Computed values

crystal & theory & work of interfacial separation [J/m^2] & shortest interatomic distance across the interface [Å] & interface dipole Δ [eV] \\
\hline
cubic HfO2(110)/β-TeO3(01-12) & r2SCAN+rVV10 & 1.23 & 2.05 & -2.41 \\